Calculated properties

formula	space group	system	theory	result
bixbyite indium oxide	-	fluorine atom occupying an oxygen lattice site neighboring fluorine in an interstitial position, charge +1, spin 1/2, about C1 symmetry, nucleus: In with 6 O at 2.11 to 2.21 Å, 4.52 Å from the atom with the most spin	hybrid DFT (HSE06)	e²Qq/h of ¹¹⁵In -134 MHz; asymmetry parameter of the electric-field-gradient (EFG) tensor 0.17; Voronoi spin population of the atom -0.001 electrons; local s-channel spin population (PAW-sphere projection) -0.007 electrons; p contribution to the site's PAW-sphere spin magnetisation -0.002 electrons; d-orbital spin population in the atom's PAW sphere 0.009 electrons
InGaZnO4 (IGZO)	P2/m	aluminum atom occupying a zinc lattice site neighboring an indium monovacancy, Ga and Zn ordered in rows, charge -1, spin 1/2, on the In site with 6 O at a mean 2.19 Å, about Cs symmetry, nucleus: In with 6 O at 2.15 to 2.22 Å, 3.83 Å from the atom with the most spin	hybrid DFT (HSE06)	e²Qq/h of ¹¹⁵In 148 MHz; asymmetry parameter of the electric-field-gradient (EFG) tensor 0.75; Voronoi spin population of the atom 0.000 electrons